Computed values

Formula, Symmetry, Case, Theory, Remark, Result
TS3 for Ge–O bond cleavage in Ge(OH)₃-OGe(OH)₃ (GeO₂ cluster model) by aqueous HF₂⁻, -, "3 further explicit waters, etchant at 1 mol/L, associative path; at this point: Ge-O breaks", ωB97M-V/SMD//B3LYP-D4, -, Ge–O(leaving group) Wiberg bond index 0.06; charge of the central Ge in Knizia's intrinsic atomic orbital scheme 1.82 e; IAO-derived partial atomic charge on the O being displaced -0.87 e
uncovered (110) face of tungsten, -, "Cl atom (in Cl3W; bonded to W) of reacted WCl5 (split into Cl3W (on W) and 2 × Cl (on W)), surface concentration Γ = 0.88 nm⁻²", r²SCAN+rVV10, other products may be lower, interatomic distance between bonded Cl and W atoms 2.32 Å; vertical distance above the highest heavy atom of the adsorbate-free surface 4.0 Å
"amorphous Si3N4 with 4.3 NH2 and 4.3 NH per nm², carrying the product of RuO4 → RuO4* (with new covalent bonds)", -, "reaction RuO2(μ-O)2* + H2 → (RuO2(μ-O)2·H2)* (with its H-H bond parted), A = 1.16 nm², P = 10 Pa", transition-state theory on r²SCAN+rVV10, not checked against measurements; a spin crossing wasn't calculated; its edge-sharing tetrahedra may be unusually reactive; one patch of a glass that a learned potential made; the precursor's own reaction is doubtful; the slab has a lower form, "Arrhenius activation energy of the reaction from the adsorbed state at 250 °C 0.69 eV; log10 of the frequency factor for reaction of the adsorbed molecule in s⁻¹ at 250 °C 10.3; log10 k_fwd (k_fwd in s⁻¹, adsorbed reactant) at 250 °C 3.7; log10 of the rate constant of the reverse reaction in s⁻¹ at 250 °C -11.9; log10 of the reactive sticking coefficient at 250 °C -9.3"
ZnInGaO4, R3m, "interstitial H, ordered model, charge +1, no free-carrier scattering, averaged over directions", HSE06 (partly with r²SCAN force constants) + T-matrix and Boltzmann transport, "the same calculation in r2SCAN missed its lab check on dopants that give free carriers; the defect's scattering is probably a little low; the real, disordered material conducts heat much less well; rough, as an atom is too loosely held to be harmonic", defect concentration at which κ_latt(300 K) is 10% below its defect-free value 2.5e+19 cm^-3; defect concentration at which κ_latt(300 K) is 50% below its defect-free value 5.4e+20 cm^-3
hydroxylated m-HfO₂(-111) with terminal and bridging OH coverages of 2.3 and 2.3 nm⁻², -, "Cl atom (bonded to Ti; one of 2 alike) of intact adsorbed TiCl4, surface concentration Γ = 0.76 nm⁻²", r²SCAN on r²SCAN+rVV10 geometries, a bond of the surface opens, "ground-state q_Bader(Cl) -0.58 e; net Bader charge of the core-ionized chlorine atom, core-hole charge included 0.06 e; core-hole-induced increase in the adsorbate's Bader electron count (overestimates CT) 0.19; peak-to-peak variation of the initial-state chlorine 2p3/2 shift among like atoms 0.12 eV"
"H₂O(ads) on Al-terminated CuAl₂(001), θ phase", -, -, rev-vdW-DF2, this method missed its lab check, adsorption energy E_ads (negative = bound) -0.60 eV
"La/Cl co-substituted polar orthorhombic ZrO₂, La at 3.12% of the cation sublattice and Cl at 1.56% of the anion sublattice", -, "zero stress, single Zr₃₁LaO₆₃Cl SQS, single domain, axis 1 ∥ long axis, axis 3 ∥ P (fluorite reference)", PBEsol, not checked against measurements, C44 79 GPa; C55 79 GPa; C66 111 GPa
the gas-phase dissociative ionization e⁻ + IrCp(py) → Ir(py)⁺ + Cp + 2 e⁻, -, py: pyridine, r²SCAN-D4//ωB97X-D3(BJ), not checked against measurements, 0 K thermochemical limit for the reaction 11.57 eV
bixbyite In₂O₃, "Ia-3, No. 206", "Si atom occupying an In lattice site, Wyckoff site 8a, coordination number 6 with O ligands, mean distance 2.18 Å, each chemical potential equal to the energy per atom of the pure element", HSE06, not checked against measurements, defect formation energy with EF halfway between the VBM and CBM -3.11 eV; q minimizing the formation energy E_f(q) at EF = Eg/2 above the VBM 1 e; formation energy at the VBM for charge state +1 -4.41 eV
the reaction Ru(dmpd)* + O* → Ru(CH3C(CH2)CHC(CH2)CH2)* + OH* on Ru(10-15), -, "dmpd: 2,4-dimethylpentadienyl", harmonic transition-state theory on optB88-vdW//rev-vdW-DF2, the same calculation in rev-vdW-DF2 missed its lab check on barriers, "base-10 logarithm of the per-site forward rate constant in s⁻¹ at 200 °C and unit coverages -4.8; base-10 logarithm of the per-site forward rate constant in s⁻¹ at 300 °C and unit coverages -1.7; base-10 logarithm of the per-site forward rate constant in s⁻¹ at 400 °C and unit coverages 0.5; log10(k_rev/s⁻¹) at 300 °C, per site at unit coverages 0.1"
amorphous In-Ga-Zn oxide (In:Ga:Zn = 4:1:1), -, "In atom (with a share of the trapped electrons; neighbours O at 2.12, 2.17, 2.17, 2.33 and 2.47 Å; nearest metal In at 3.16 Å; 2.07 Å from the defect) at an O vacancy (charge 0; the missing O was bonded to 3 In and 1 Zn; nearest metals In at 1.7 Å, In at 2.1 Å, Zn at 2.3 Å, In at 2.4 Å and Zn at 3.3 Å)", r²SCAN ΔSCF, not checked against measurements; a learned potential made the glass; it may ionize in a larger cell, core-electron binding energy shift ΔCEBE of In 3d from the In mean in the defect-free film -0.05 eV
amorphous Al2O3 with 7.2 OH per nm², -, "surface Al atom (bonded to 5 O, and to O of the adsorbate; 1.9 Å below the adsorbate-free surface's top heavy atom) beside intact adsorbed SiMe3(OMe), coverage 0.90 per nm²", r²SCAN ΔSCF on r²SCAN+rVV10 geometries, "its lab check passed, but had no case like this; one small patch, and a learned potential made the glass; the surface is metastable, as it has a lower form; its calibration, in a metal, may not carry over", binding energy Eb of the aluminum 2p3/2 level with respect to the vacuum level of the surface without adsorbates (calibrated to one measured line) 79.94 eV